## sapphire (aluminum(III) oxide), La-La pair (La_{Al}–La_{Al}), charge -1, spin 1/2, about C1 symmetry, nucleus: Al with 6 O at 1.81 to 1.99 Å, 3.86 Å from the atom with the most spin
PBEsol on HSE06 geometries results
²⁷Al quadrupolar coupling constant: -4.78 MHz
spin-up minus spin-down electron count in the atom's Voronoi cell: 0.011 electrons

## WS₂, 6 layers, stacking sequence AbA/BcB/CaC/AbA/BcB/AbA, sites lettered from the bottom, anions in capitals
rev-vdW-DF2 with spin-orbit coupling results
remark: not checked against measurements
valence band maximum at the Γ point with respect to the top-surface vacuum level: -5.341 eV
projected weight of the highest-energy valence band state on layer 1 from the bottom: 0.00 %
projected weight of the highest-energy valence band state on layer 2 from the bottom: 2 %
projected weight of the highest-energy valence band state on layer 3 from the bottom: 12 %
projected weight of the highest-energy valence band state on layer 4 from the bottom: 34 %
projected weight of the highest-energy valence band state on layer 5 from the bottom: 41 %

## layered hexagonal phase of AlN containing calcium at 8.33% and zirconium at 8.33% of the cation sites, constrained to stay flat, clamped to the wurtzite phase's (0001) plane at -3% biaxial strain, one quasi-random Al40Ca4Zr4N48 cell
r2SCAN+rVV10 results
average Bader charge per Al atom: 2.50 e
average Bader charge per Ca atom: 1.38 e
average Bader charge per Zr atom: 2.31 e
average Bader charge per N atom: -2.39 e

## entrance-channel complex of the gas-phase IrF₆ + H₂O₂ → Ir(OOH)F₅ + HF protolysis, quartet
ωB97M-V//ωB97X-D3(BJ) results
remark: not checked against measurements; strong spin-orbit coupling is left out
H_rel (298 K, separated reactants as zero): -124.0 kJ mol⁻¹

## stibnite Sb2S3 in Pnma, Au on Sb's site, on the 4c site with 6 S neighbours at a mean 2.84 Å
DD-RSH-CAM results
shortest Au–S bond length, q = +2: 2.37 Å
off-centre displacement of the Au atom at charge +2: 1.01 Å
shortest Au–S bond length, q = 0: 2.37 Å
off-centre displacement of the Au atom at charge 0: 0.90 Å
shortest Au–S bond length, q = -1: 2.44 Å
off-centre displacement of the Au atom at charge -1: 0.89 Å

## amorphous InGaZnO_x (In/Ga/Zn molar ratio 1/1/2), O atom (bonded to 1 Ga and 3 Zn; 3.01 Å from the defect) at an O vacancy (charge +2; the missing O was bonded to 2 Ga and 1 Zn; nearest metals Zn at 2.6 Å, Ga at 2.9 Å, Ga at 3.0 Å, Zn at 3.1 Å and Zn at 3.2 Å)
HSE06 on r2SCAN geometries results
remark: such values missed their lab check; a learned potential made the glass; includes a lasting rearrangement of the glass
C_Q(¹⁷O): -2.94 MHz

## bare monoclinic ZrO2(-111), reaction ZnEt* → Zn* + Et* (further dissociation; following ZnEt2 → ZnEt* + Et*; the grafted Zn is bonded to one O of the surface), 1.33 nm² cell
ωB97M-V//r2SCAN+rVV10 results
remark: not checked against measurements; the saddle may be that of another motion
Ea: 2.19 eV
activation energy for the back reaction: 0.02 eV
overall barrier height, largest energy difference between any state and a later, higher one: 2.19 eV

## (0001)-oriented crystalline SiO₂ (α-quartz) with 9.7 geminal surface hydroxyls per nm², C atom (in a molecule with no bond to the surface; bonded to H, O and 2 C) of intact adsorbed iPrOH, coverage 0.70 per nm²
r2SCAN on r2SCAN+rVV10 geometries results
Bader atomic charge q(C) in the electronic ground state: 0.49 e
final-state partial charge on C from Bader analysis, including the charge of the core hole: -0.60 e
adsorbate's uptake of Bader electrons in response to core ionisation (overstates the charge transfer): 0.07